Computed values

| formula | space group | case | method | remark | result |
|---|---|---|---|---|---|
| TiPtSO3 | Cm | - | HSE06 hybrid DFT | doubtful: it includes the strain energy of another functional's geometry | energy of mixing from TiPtO4 and TiPtS4 in the I41md structure 157.0 meV/atom |
| rhombohedral Ga$_{6}$InSb$_{7}$ | R3m | neutral In antisite on the Sb site (In$_{Sb}$) (site 3 of 7), pure-element reservoirs, 42-atom supercell | HSE06 hybrid DFT | doubtful: it includes the strain energy of another functional's geometry | defect formation energy 1.87 eV |